crystal, symmetry, case, method, result
orthorhombic BaN6Zr4, Cmcm, -, DFT (r2SCAN), mean electron effective mass 0.88 electron masses
monoclinic Bi5Cu2O12, C2/m, -, DFT (r2SCAN), bulk modulus 134 GPa
CrTiTaO6, P-31c, -, r2SCAN+U, Neel temperature 15 K; mean field temperature 19 K; Curie Weiss temperature -6.0 K; magnon bandwidth 3.9 meV; fastest magnon speed 1.4 km/s; slowest magnon speed 1.1 km/s
Y4S3, C2/m, -, hybrid DFT (HSE06), calculated band gap 0.00 eV
monoclinic C14H12O4S, Cc, -, r2SCAN+SOC, valence spin splitting 0.00 meV; conduction spin splitting 0.00 meV
SnBiP, C2/m, -, r2SCAN+rVV10, elastic constant (C46) 9.7 GPa
hexagonal AsC2Sc4Sn, P-6m2, 119Sn Mössbauer parameters, DFT (r2SCAN), isomer shift against CaSnO3 or SnO2 (Sn) 2.25 mm/s; quadrupole splitting (Sn) 3.22 mm/s; field gradient Vzz (Sn) -38.8 ×10²¹ V/m²; field gradient's asymmetry (Sn) 0.00
trigonal C2Ga2Mo3Nb, P3m1, -, DFT (r2SCAN), absorption of a small sphere in water (400 to 700 nm) 12 μm²/μm³; absorption of a small sphere in water (700 to 1350 nm) 4.8 μm²/μm³